CH3CH* on Pt(111) by rev-vdW-DF2 -> shortest interfacial C–Pt bond, adsorbate C to surface Pt 2.06 Å, longest C–H bond in the adsorbed species 1.11 Å, C–C bond length in the adsorbate 1.50 Å